| formula | symmetry | functional | average volume per atom [Å³ per atom] |
|---|---|---|---|
| Y5GeTe4 | I4/m, no. 87 | r²SCAN+rVV10 | 28.3 |